First-principles data

At the DFT-r2SCAN level, ZrTi (space group P-6m2, #187) shows a magnetization M of 0.00 μB per atom.
According to DFT-r2SCAN, BiInSe2 (space group R-3m) has a magnetization M of 0.00 μB per atom.